We ran DD-RSH-CAM on the point defect Nᵢ in 3C-SiC (F4̄3m, #216) and found that its shortest N–C bond length, q = +2 is 1.26 Å, its shortest N–C bond length, q = +1 is 1.32 Å, its shortest N–C bond length, q = 0 is 1.38 Å and its shortest N–C bond length, q = -1 is 1.40 Å.